{"compound": "C-type scandia", "method": "r2SCAN meta-GGA", "a-axis length [Å]": 9.832, "experimental value": "a = 9.79 Å (D5_3 (bixbyite type))"}